{"formula": "Zr2IrNi3Si4", "sg": "P-4m2, No. 115", "case": "+0.5% biaxial strain in the (001) plane", "xc": "HSE06", "calculated band gap [eV]": 0.0}
{"formula": "Rb2AuBi", "sg": "Cmcm", "xc": "M11-L", "calculated band gap [eV]": 1.1}
{"formula": "Ba2In", "sg": "P-62m", "xc": "HSE06", "calculated band gap [eV]": 0.0}
{"formula": "Y2Pt6Al", "sg": "C2/m", "xc": "PBEsol", "calculated band gap [eV]": 0.0}
{"formula": "ordered Mo0.375W0.625", "sg": "Im-3m, No. 229", "xc": "HSE06", "calculated band gap [eV]": 0.0}
{"formula": "N3Br", "sg": "Cmc21, No. 36", "case": "at 4 GPa", "xc": "HSE06+D3", "calculated band gap [eV]": 3.0}
{"formula": "PbZn2O3", "sg": "Immm, No. 71", "case": "on the lattice of BaZn2O3", "xc": "HSE06", "calculated band gap [eV]": 2.7}
{"formula": "Sc2PdSb3", "sg": "P-4m2", "case": "+1.5% biaxial strain in the (001) plane", "xc": "HSEsol", "calculated band gap [eV]": 0.0}